First-principles data

When tetragonal Mn₃N₂ [#139] (uniaxially strained by +3% along [001]) is calculated with PET-OMat-S (machine-learned potential) (remark: not the ground state), the volume per atom is 9.9 Å³/atom.